1. SiO₂(101) (α-cristobalite, 4.9 single silanols/nm²), band of the Hf-O stretch of OH bonded to Hf and In (one mode per cell) at the reacting site after the step Hf-O-H* + InMe3 → Hf-O-InMe2* + CH4 (earlier: HfCl4 binds at O-H and loses Cl as HCl, then H2O replaces the grafted group's Cl with OH, releasing HCl (three times)), 1.6 nm² cell: r²SCAN+rVV10 (remark: not checked against measurements; the product may have lower forms) surface-normal component of the infrared intensity per cell 20 km/mol
2. H-covered Si(001)-2×1, band of the rock of SiH2 bonded to two Si (one mode per cell) at the reacting site before the step H* + H* → H2(g) (with one atom from each of two neighbouring top atoms that aren't dimerised (SiH-H and SiH-H); each site atom also has an outer H), 2.4 nm² cell: PBEsol (remark: not checked against measurements; less sure, as it couples to atoms that were held) surface-normal component of the infrared intensity per cell 0.0 km/mol